Simulation summary

[r2SCAN meta-GGA] HfCu5Au4 (space group C2/m, #12): mean distance from the Hf site to its 12 nearest neighbours = 2.763 Å
[r2SCAN meta-GGA] ordered Hf0.5Ti0.5Pt5 (space group C2/m, #12): mean distance from the Hf site to its 12 nearest neighbours = 2.791 Å